Calculated properties

According to HSE, kesterite-type Ag2ZnGeS4(112) (top layer S, then Ag2ZnGe, from the bulk band edges) has an electron affinity χ of 5.37 eV.